We ran PBE+D3(BJ) on In3GaTe2Se2 (P3m1) (-1.6% biaxial strain in the (0001) plane) and found that its volume is 30.1 Å³ per atom. We ran PBE+D3(BJ) on HgZnSe2 (R3m) and found that its volume is 26.2 Å³ per atom. When monoclinic AlBSb₂ (C2/m) is calculated with rVV10, the volume is 24.3 Å³ per atom. When monoclinic YIn₂N₃ (C2/c) is calculated with PET-OMat-S (machine-learned potential), the volume is 13.6 Å³ per atom.